Calculated properties

[DD-PBE0 on HSE06 geometries] 4H-SiC (P63mc), silicon–oxygen complex (Si_C–O_i), 4H polytype, charge +1, spin 1/2, on the quasi-cubic site of C, about C1 symmetry, nucleus: Si with 4 C at 1.87 to 1.89 Å, 4.63 Å from the atom with the most spin (remark: this charge is never the stable one; the isotropic part lacks core polarization): isotropic hyperfine interaction with the ²⁹Si nucleus = -51.2 MHz, ²⁹Si anisotropic hyperfine parameter b (with A∥ = a + 2b) = -7.05 MHz
[r2SCAN on HSE06 geometries] diamond cubic Si (Fd-3m), gold on a lattice site neighboring vanadium at an interstitial site, charge +2, spin 1, about C2v symmetry, nucleus: Si with 4 Si at 2.34 to 2.35 Å, 4.8 Å from the atom with the most spin, mean of 2 alike (remark: the isotropic part lacks core polarization): isotropic hyperfine interaction with the ²⁹Si nucleus = -13.3 MHz, ²⁹Si anisotropic hyperfine parameter b (with A∥ = a + 2b) = -1.43 MHz